| formula | space group | case | theory | remark | result |
|---|---|---|---|---|---|
| Pt5InBi | #123 | Cd dopant on a Bi site, 1 in every 4 substituted | DFT (PBEsol) | - | average DOS within approximately ±0.4 eV of the Fermi level 0.489 states/eV per atom |
| CaSc4Ga5 | #123 | (110) facet, 9.5 Å slab | HSE03 | - | calculated VBM–CBM gap 0.00 eV |
| RuIr2Co | #8 | - | DFT (PBEsol) | - | volume per atom 13.0 Å³ per atom |
| L12 PtNi3 | #221 | Au dopant on a Ni site, 1 in every 24 substituted | DFT-LDA | doubtful: it includes the strain energy of another functional's geometry | energy of substitution 0.67 eV |